{"formula": "β-N₃Na", "case": "at 3 GPa", "xc": "GGA-PBEsol", "volume [Å³/atom]": 13}